monoclinic Hf₄CO (P2₁/c), interstitial helium
functional: DFT-r2SCAN
E_b of one added He atom: -2.87 eV
ΔV on adding one He atom: 4.2 Å³
change in total magnetic moment of the cell on adding one He atom: 0.00 μ_B

monoclinic BiSbTe₃ (P2/m), interstitial palladium
functional: the study of a defect (r2SCAN+rVV10, against HSE06's band edges)
ΔH_f of the defect at E_F = E_VBM + E_g/2 in its most favorable growth limit: 1.07 eV
interstitial formation energy at mid-gap (elemental reference): 0.21 eV

hexagonal Co₆Si₂B (P6̄2m)
functional: DFT-r2SCAN
stabilisation energy of non-collinear magnetic order with respect to the lowest-energy collinear order: 0.0 meV per magnetic atom
stabilisation energy of non-collinear magnetic order at fixed crystal structure: 4.4 meV per magnetic atom
energy gain of noncoplanar order over the lowest coplanar or collinear state: 0.0 meV per magnetic atom
stabilisation energy of the lowest-energy order found (collinear or non-collinear) with respect to the candidate's own magnetic order: 0.0 meV per magnetic atom
net magnetic moment per magnetic atom with unconstrained spin directions: 0.00 μ_B
μ₀M (noncollinearity allowed): 0.00 T

tetragonal ordered Mg₀.₅Cd₀.₅Br₂ (I4̄), (101)-oriented surface
functional: DFT-r2SCAN
specific surface energy: 0.24 J/m2